DFT results

- TaNbCu2Al2 [Amm2], neutral Nb vacancy, 36-atom cell, from the pure elements: GGA-PBEsol E_form 3.2 eV
- Ca2Ir3Si [#166], neutral Ir monovacancy, 24-atom host supercell, chemical potentials taken from the elemental phases: optB86b-vdW (remark: doubtful: it includes the strain energy of another functional's geometry) E_form 1.5 eV
- In5GaP3As3 [Pm], neutral Ga-on-P antisite (site 2 of 3), 24-atom cell, from the pure elements: r²SCAN (remark: doubtful) E_form 2.1 eV
- Ca5InSi2 [#69], neutral native Si interstitial, 32-atom host supercell, chemical potentials taken from the elemental phases: WC (remark: doubtful: it includes the strain energy of another functional's geometry) E_form 0.3 eV
- Zr3TiMoC5 [#8], neutral C monovacancy (site 2 of 5), 30-atom host supercell, chemical potentials taken from the elemental phases: HSE (remark: doubtful: it includes the strain energy of another functional's geometry) E_form 0.8 eV
- Sc5CuS8 [#216], neutral Cu antisite on the S site (next to 4 Sc), 28-atom host supercell, chemical potentials taken from the elemental phases: PET-OMat-S (machine-learned potential) E_form 4.6 eV
- SrN6 [Fddd], neutral N vacancy (2-fold site), 56-atom cell, N-rich: GGA-PBEsol E_form 0.9 eV
- Pt9AlSn2 [#123], neutral Sn monovacancy, 24-atom host supercell, chemical potentials taken from the elemental phases: r2SCAN+rVV10+SOC (remark: doubtful: it includes the strain energy of another functional's geometry) E_form 3.0 eV
- K4CdBr6 [R-3c], neutral K interstitial, 44-atom cell, from the pure elements: PET-OMat-S (machine-learned potential) (remark: doubtful) E_form -0.8 eV
- Y2RhGa6 [#147], neutral N at an interstitial site, 27-atom host supercell, chemical potentials taken from the elemental phases: PET-MAD-S 1.6 (machine-learned potential) E_form 0.1 eV
- La2Zn5Sn [#11], neutral native La interstitial, 32-atom host supercell, chemical potentials taken from the elemental phases: GGA-PBEsol E_form 0.6 eV
- Cd6S5Se [Cm], neutral S vacancy (site 4 of 5), 24-atom cell, from the pure elements: GGA-PBEsol (remark: doubtful: it relaxed to a cell whose proportions differ from the given one's by over 8%) E_form 2.7 eV
- NbPtGe [#11], neutral Nb monovacancy (next to 5 Ge and 5 Pt), 36-atom host supercell, chemical potentials taken from the elemental phases: r2SCAN+SOC (remark: doubtful: it includes the strain energy of another functional's geometry) E_form 0.8 eV
- Sc2IrPt [#65], neutral H at an interstitial site, 32-atom host supercell, chemical potentials taken from the elemental phases: PET-OMAD-S (machine-learned potential) E_form -0.2 eV
- LaYBC2 [#107], neutral La antisite on the Y site, 25-atom host supercell, chemical potentials taken from the elemental phases: r²SCAN E_form 0.1 eV
- Ti10CuSb5 [C2], neutral H interstitial, 32-atom cell, from the pure elements: r²SCAN E_form -0.4 eV
- ScCo2NiC [#123], neutral Ni monovacancy, 30-atom host supercell, chemical potentials taken from the elemental phases: optB88-vdW (remark: doubtful: it includes the strain energy of another functional's geometry) E_form -0.1 eV
- Ga2NAs [#6], neutral Ga monovacancy (site 3 of 6), 24-atom host supercell, chemical potentials taken from the elemental phases: GGA-PBEsol E_form 1.5 eV
- CuInHf2O6 [#146], neutral In monovacancy, 40-atom host supercell, chemical potentials taken from the elemental phases: r2SCAN+rVV10 (remark: doubtful: it includes the strain energy of another functional's geometry) E_form 3.2 eV
- Ga5BAs6 [#8], neutral Li at an interstitial site, 72-atom host supercell, chemical potentials taken from the elemental phases: AM05 (remark: doubtful: it includes the strain energy of another functional's geometry) E_form 0.2 eV
- PdNi3B2 [#42], neutral Pd monovacancy, 36-atom host supercell, chemical potentials taken from the elemental phases: GGA-PBEsol E_form 1.2 eV
- Ta5Nb3C8 [P4/mmm], neutral Nb vacancy (site 1 of 2), 32-atom cell, from the pure elements: GGA-PBEsol (remark: doubtful) E_form 4.5 eV
- MgZr2Pt [#99], neutral Pt antisite on the Mg site, 32-atom host supercell, chemical potentials taken from the elemental phases: GGA-PBEsol E_form -1.3 eV
- Ca4Pt3 [#166], neutral Pt monovacancy (site 2 of 2), Pt-rich environment, 28 atoms per supercell: HSE (remark: doubtful: it includes the strain energy of another functional's geometry) E_form 2.2 eV
- CuIrGeS4 [#74], neutral S antisite on the Ir site, 28-atom host supercell, chemical potentials taken from the elemental phases: r2SCAN+D3(BJ)-ATM E_form 4.1 eV
- W3MoSSe7 [#6], neutral Se monovacancy (site 4 of 7), 24-atom host supercell, chemical potentials taken from the elemental phases: HSE (remark: doubtful: it includes the strain energy of another functional's geometry) E_form 3.3 eV
- Ta2WV3C6 [C2/m], neutral V vacancy (site 1 of 2), 24-atom cell, from the pure elements: r²SCAN E_form 4.3 eV
- Ag2SnSiTe4 [#42], neutral native Ag interstitial, 32-atom host supercell, chemical potentials taken from the elemental phases: DFT-LDA (remark: doubtful: it includes the strain energy of another functional's geometry) E_form 0.8 eV
- TaVFe4 [#216], neutral Ta monovacancy, 24-atom host supercell, chemical potentials taken from the elemental phases: MACE-MPA-0 (machine-learned potential) E_form 3.6 eV
- Sn4S3SeTe4 [#8], neutral Sn monovacancy (site 3 of 3), 48-atom host supercell, chemical potentials taken from the elemental phases: OFR2 (remark: doubtful: it includes the strain energy of another functional's geometry) E_form 1.0 eV
- zinc-blende aluminum arsenide [#216], neutral Al antisite on the As site, Al-rich environment, 54 atoms per supercell: DFT-LDA (remark: doubtful: it includes the strain energy of another functional's geometry) E_form 2.7 eV
- CdSn6ZnO8 [#6], neutral Sn monovacancy (site 6 of 6), 32-atom host supercell, chemical potentials taken from the elemental phases: DFT-LDA (remark: doubtful: it includes the strain energy of another functional's geometry) E_form 2.1 eV